First-principles data

compound & symmetry & system & theory & theoretical E$_{gap}$ [eV] \\
\hline
Eu$_{2}$Zn$_{7}$Al & P$\bar{4}$m2 & -1% axial strain in the [110] direction & r2SCAN & 0.00 \\
ZnY$_{2}$Pd$_{3}$ & P4/mmm & constrained to the MgY$_{2}$Pd$_{3}$ lattice & HSE06 & 0.00 \\
BaSrCo$_{4}$P$_{8}$ & P4/mmm & ε$_{biax}$ = +3% in the (001) plane & PBEsol & 0.00 \\
CaSnI4 & C2/m & - & r2SCAN+rVV10 & 2.43 \\